First-principles data

According to WC, Cd₄TeSe₃ (space group P4̄3m) (remark: doubtful: it includes the strain energy of another functional's geometry) has an energy of mixing from CdTe and CdSe in the F-43m structure of 10.81 meV/atom.

At the DFT-PBEsol level, Cd₂TeSe (space group P4̄m2) shows an energy of mixing from CdTe and CdSe in the F-43m structure of 13.65 meV/atom.